First-principles data

We ran r2SCAN+rVV10 on monoclinic ordered Cd0.75Zn0.25Te [C2] and found that its density is 5.77 g/cm³, its formation energy ΔEcp relative to the most competing phases is 3 meV/atom and its cohesion energy is 2.48 eV/atom.

We ran r2SCAN+rVV10 on trigonal LiYSe2 [P3m1] and found that its density is 4.55 g/cm³, its formation energy ΔEcp relative to the most competing phases is 10 meV/atom and its cohesion energy is 4.80 eV/atom.

We ran r2SCAN meta-GGA on tetragonal LiReO4 [I4_1/a] and found that its density is 5.53 g/cm³, its formation energy ΔEcp relative to the most competing phases is 69 meV/atom and its cohesion energy is 5.34 eV/atom. As measured, LiReO4 (P-1) has a density of 4.81 g/cm³.

We ran r2SCAN+rVV10 on Pb4CdTe5 [I4] and found that its density is 7.96 g/cm³ and its cohesion energy is 3.09 eV/atom.

When SrCdSn2O6 [R3] is calculated with r2SCAN meta-GGA, the density is 6.89 g/cm³, the formation energy ΔEcp relative to the most competing phases is 37 meV/atom and the cohesion energy is 4.67 eV/atom.

When monoclinic YC [C2/m] is calculated with r2SCAN meta-GGA, the density is 5.08 g/cm³, the formation energy ΔEcp relative to the most competing phases is 101 meV/atom, the cohesion energy is 6.22 eV/atom and the electronic density of states at the Fermi level N(EF) is 0.26 per eV per atom.

We ran r2SCAN+D4 on rhombohedral LiNbCl6 [R-3] and found that its density is 2.77 g/cm³ and its formation energy ΔEcp relative to the most competing phases is 23 meV/atom.

We ran r2SCAN meta-GGA on tetragonal NH4In2Br3 [P-42m] and found that its density is 4.24 g/cm³, its formation energy ΔEcp relative to the most competing phases is 26 meV/atom and its cohesion energy is 2.92 eV/atom.

When Sc2NS [R-3m] is calculated with r2SCAN meta-GGA, the density is 3.94 g/cm³, the formation energy ΔEcp relative to the most competing phases is 44 meV/atom, the cohesion energy is 6.06 eV/atom and the electronic density of states at the Fermi level N(EF) is 0.36 per eV per atom.

When rhombohedral MoP2H [R-3m] is calculated with r2SCAN+rVV10, the density is 4.51 g/cm³, the formation energy ΔEcp relative to the most competing phases is 77 meV/atom and the cohesion energy is 4.22 eV/atom.

When hexagonal La3CuSnS7 [P6_3] is calculated with r2SCAN meta-GGA, the density is 4.82 g/cm³, the formation energy ΔEcp relative to the most competing phases is -38 meV/atom and the cohesion energy is 5.09 eV/atom. Experimentally, it has a density of 4.922 g/cm³ (hexagonal, calculated from X-ray cell).

We ran rev-vdW-DF2 on tetragonal BiCdO2I [P4mm] and found that its density is 6.89 g/cm³.

When hexagonal Yb2Bi [P6_3/mmc] is calculated with r2SCAN meta-GGA, the density is 10.37 g/cm³, the formation energy ΔEcp relative to the most competing phases is 147 meV/atom, the cohesion energy is 2.81 eV/atom and the electronic density of states at the Fermi level N(EF) is 0.70 per eV per atom.

We ran r2SCAN meta-GGA on Bi2CdSnO6 [Pc] and found that its density is 8.71 g/cm³, its formation energy ΔEcp relative to the most competing phases is 31 meV/atom and its cohesion energy is 4.04 eV/atom.

We ran r2SCAN meta-GGA on LiMgIn2 [P4/mmm] and found that its density is 5.06 g/cm³, its formation energy ΔEcp relative to the most competing phases is 17 meV/atom, its cohesion energy is 2.26 eV/atom and its electronic density of states at the Fermi level N(EF) is 0.31 per eV per atom.

When tetragonal HfH [P4_2/mmc] is calculated with r2SCAN meta-GGA, the density is 12.07 g/cm³, the formation energy ΔEcp relative to the most competing phases is -13 meV/atom and the electronic density of states at the Fermi level N(EF) is 0.35 per eV per atom.